According to DFT-PBEsol, Nb substituting for Hf in ScHfZr6 (space group Amm2) (1 in 4) has an energy of substitution of 0.56 eV.
At the PET-OMat-S (machine-learned potential) level, BaMnAs2O8 (space group C2/m, no. 12) (remark: not the ground state) shows a lowest optical phonon frequency at Γ (imaginary shown as negative) of 54.65 cm-1.
According to r²SCAN+SOC, the CaHgO2(11-20) surface (space group R-3m, no. 166) (3.6 Å thick film) has a VBM depth below vacuum of 5.89 eV.
At the DFT-PBEsol level, NbVB (space group I4/mmm, no. 139) shows an average DOS within approximately ±0.2 eV of the Fermi level of 0.461 states/eV per atom, a Hill shear modulus of 136.2 GPa, a polycrystalline Young's modulus (Hill) of 345.8 GPa, an elastic constant C11 of 374.1 GPa, an elastic constant C12 of 257.9 GPa and an elastic constant C13 of 110.6 GPa.
According to DFT (r2SCAN), a neutral vacant selenium site in YPd3Se4 (space group Pm-3n, no. 223) (32-atom supercell, referenced to the pure elements) has a formation energy of 2.53 eV.
At the DFT-PBEsol level, the (100) surface of ReCr2O6 (space group P42/mnm) (4.5 Å film) shows a surface energy of 1.44 J m⁻².
At the DFT-PBEsol level, a copper dopant on a gold site in Ti3Co2Au3 (space group P-62m, no. 189) (sublattice concentration 1/9) shows an energy of substitution of 0.53 eV.
At the HSE06+D3 level, an ultrathin sheet of AlSCl (space group P3m1, no. 156) (1L) shows a cleavage energy Ecl of 0.19 J m⁻².
At the PET-OMAD-S (machine-learned potential) level, Y3Zn2Ag (space group P-3m1, no. 164) shows a Hill shear modulus of 27.52 GPa, a polycrystalline Young's modulus (Hill) of 72.13 GPa, a maximum phonon frequency at Γ (simulation cell) of 147.0 cm-1, an energy relative to the composition-weighted average of YAg and YZn in their Pm-3m forms of 5.563 meV/atom, a ν_VRH of 0.311 and an isotropic aggregate VP of 3.993 km s⁻¹.
According to HISS, Ba4Pd8SbS15 (space group Cm, no. 8) has a calculated widest gap in the density of states around EF of 0.725 eV, a calculated energy of the lowest unoccupied state relative to the highest occupied state of 0.725 eV and a maximum local spin moment of 0.276 Bohr magnetons.
According to DFT-PBEsol, a neutral vacant nickel site in Ca2NiSn2 (space group C2/m, no. 12) (30-atom simulation cell) has an average DOS within approximately ±0.4 eV of the Fermi level of 0.556 states/eV per atom.
According to DFT (r2SCAN), Ag5Al (space group C2/m, no. 12) has a cell parameter a of 4.988 Å, a b-axis length of 8.616 Å, a lattice parameter c of 5.004 Å, a density of 9.278 g/cm3, a mean nearest-neighbour distance of 2.845 Å and an average bond length from Al to its 12 closest atoms of 2.875 Å.
According to DFT (LDA), the ordered Zr0.4Ti0.6N(010) surface (space group Immm, no. 71) (8.8 Å thick film) has an average DOS within approximately ±0.2 eV of the Fermi level of 0.502 states/eV per atom.
At the DFT-PBEsol level, the (11-20) surface of K2SiH6 (space group P-3m1) (5.3 Å film) shows a VBM depth below vacuum of 3.41 eV.
At the DFT (r2SCAN) level, the In3Sn(111) surface (space group Pm-3m, no. 221) (10.8 Å thick film) shows a mean nearest-neighbour distance of 3.201 Å, a film thickness t from the outermost nuclear positions of 7.994 Å and a minimum interatomic distance of 3.126 Å.
At the hybrid DFT (HSE06) level, RbNdS2 (space group R-3m) shows a net magnetic moment μ of 0.75 μ_B/atom.